Calculated properties

With DFT-r2SCAN, we obtain for a pair of substitutional Al and Cl atoms on the Cu sublattice of Cu in Fm$\bar{3}$m (separated by 5.10 Å in a supercell with 108 lattice sites, nominal site-to-site distance 5.05 Å, 1 host atom adjacent to both) a relaxation volume difference ΔΩ$_{rel}$ (pair minus sum of isolated defects) of -0.1 Å³, a maximum host-atom displacement of 0.09 angstrom, a q$_{Bader}$(Al) of 1.78 e, a shortest aluminum-copper distance of 2.49 angstrom, an offset Δr(Al) from the lattice site of 0.04 angstrom and a q$_{Bader}$(Cl) of -0.61 e. With DFT-r2SCAN, we obtain for the Cu-F pair (Cu on Al's site and F off-centre on a vacant Al site) in Al in Fm-3m (108-site supercell, 3.34 Å apart, on lattice sites 2.82 Å apart, sharing 1 host neighbour, F beside 3 Al) a relaxation volume difference ΔΩ$_{rel}$ (pair minus sum of isolated defects) of 0.4 Å³, a maximum host-atom displacement of 0.19 angstrom, a q$_{Bader}$(Cu) of -0.94 e, a shortest copper-aluminum distance of 2.64 angstrom, an offset Δr(Cu) from the lattice site of 0.18 angstrom and a q$_{Bader}$(F) of -1.05 e.